DFT results

Formula, Symmetry, Theory, Orientationally averaged coefficient of linear thermal expansion αL at 300 K from fully quasiharmonic r²SCAN calculations [ppm/K], "Absolute ratio of negative- to positive-Grüneisen mode contributions to thermal expansion at 300 K, calculated with r²SCAN [%]"
Ba2OsO3N, No. 63, r2SCAN meta-GGA, 10.2, 0.00
CoNiB, No. 127, r2SCAN meta-GGA, 10.5, 0.00
BeSiN2, No. 115, r2SCAN meta-GGA, 3.1, 0.00